| Formula | Symmetry | Case | Functional | Remark | Result |
|---|---|---|---|---|---|
| AuSiP2 | P-4m2 | - | r2SCAN | - | atomic volume 19.5 A^3/atom |
| GaAg2Sc | P4/mmm | keeping the ScPd2Ga lattice | SCAN | - | N(E) within ~0.2 eV of EF 0.360 states/eV per atom; ⟨vF⟩ 6.332 10⁵ m/s |
| AuZrF6 | P-1 | - | PBEsol | doubtful: it includes the strain energy of another functional's geometry | heat of formation -2.53 eV per atom |
| AlHf2Si2 | Immm | - | r2SCAN | - | maximum distance from Hf to its first-shell neighbors 3.441 Å |
| TiCdN2 | R-3m | - | LDA | without LO-TO splitting | highest-frequency Γ mode without LO–TO splitting 628 cm-1 |
| Ruddlesden-Popper Ba2ZrO4 | I4/mmm | -4.5% biaxial strain in the (001) plane | HSE06 | without LO-TO splitting | highest-frequency Γ mode without LO–TO splitting 672 cm-1 |
| Al4GaP5 | I-4 | - | GFN1-xTB (tight binding) | - | elastic tensor component C44 47.34 GPa; Poisson's ratio (Hill) 0.262; Vickers hardness (empirical model) 5.572 GPa; polycrystalline longitudinal sound velocity 6.692 km s⁻¹; vt (polycrystal) 3.801 km s⁻¹; elastic Debye temperature θD 451.6 K |
| InHgBi2P2 | Pm | - | PET-OMat-S (machine-learned potential) | - | heat of formation 0.13 eV per atom |